Computed values

At the transition-state theory on optB88-vdW//r²SCAN+rVV10 level, the reaction Ru(EtCp)2 → C14H17Ru* + H* (by C-H scission; Ru(EtCp)2 = bis(ethylcyclopentadienyl)ruthenium) at a full inhibitor layer of butanethiol (bound by BuSH → C4H9* + S* + ½ H2; 2.7 per nm²), less one molecule per cell, on bare W(110) (1.48 nm² cell, gas at 10 Pa) (remark: not checked against measurements; a spectator ligand has slipped on or left its metal; no path to this product was searched; with estimated vibrations) shows a log10(k_−1/s⁻¹) for the reverse step at 250 °C of -0.4. At the CCSD(T)//ωB97X-D3(BJ) level, electron-impact ion-pair formation from gas-phase Si(O)HBr giving SiOBr⁺ and H⁻ (remark: not checked against measurements) shows a 0 K thermochemical threshold energy of 11.78 eV. At the r²SCAN level, an O atom (bonded to 1 In and 2 Ga; 3.34 Å from the defect) at an O vacancy (charge 0; the missing O was bonded to 2 In and 2 Ga; nearest metals Ga at 1.8 Å, In at 1.8 Å, Ga at 2.2 Å, In at 2.8 Å and Ga at 3.5 Å) in amorphous In-Ga mixed oxide with a molar In-to-Ga ratio of 1:2 (remark: not checked against measurements; a learned potential made the glass; includes a lasting rearrangement of the glass; with the core hole its sign may differ) shows an O 1s BE shift (initial state only) vs. mean O BE of the defect-free film of -0.50 eV and an initial-state chemical shift of the O 1s XPS binding energy from the same atom's defect-free value of -0.25 eV. According to r²SCAN, interstitial H in amorphous In-Ga-Zn oxide (In:Ga:Zn = 2:3:1) (charge -1, with H bonded to Zn at 1.60 Å, Zn at 1.77 Å, and 2.74 Å from the nearest O) (remark: a learned potential made the glass; this method's wavenumbers just missed their lab check) has a largest harmonic wavenumber of the hydrogen vibrations of 1618 cm-1 and a QTAIM charge of H of -0.42 e. According to scalar-relativistic Hartree-Fock, an isolated Sc⁰–Xe⁰ atom pair (lowest electronic state found, head-on collision, by centre-of-mass energy) (remark: not checked against measurements) has a turning-point distance for a collision energy of 1000 eV of 0.615 Å and a turning-point distance for a collision energy of 3000 eV of 0.4254 Å. At the harmonic free energies on r²SCAN+rVV10//rev-vdW-DF2 level, an adlayer of NO on Co/Si-terminated CoSi2(110) (1.21 nm² cell) (remark: not checked against measurements; rough, and ignores reactions; a lower bound, as no denser layer was counted) shows an equilibrium θ under NO (10 Pa, 200 °C) of 9.9 per nm², an equilibrium θ under NO (10 Pa, 300 °C) of 9.9 per nm² and an equilibrium θ under NO (10 Pa, 400 °C) of 9.9 per nm². At the RPBE level, the hcp Ru (202̄1)[12̄10] symmetrical tilt grain boundary containing P (1.39 solute atoms per nm²) (remark: the same calculation in r2SCAN missed its lab check) shows a most negative segregation energy among the sites, from the most stable site in bulk Ru (negative = attractive) of -1.29 eV. According to scalar-relativistic r²SCAN, an isolated Cu⁰–Hg⁰ atom pair (lowest electronic state found, positive if the Hg end is positive) has a μ at 2.4 Å separation of 0.60 D.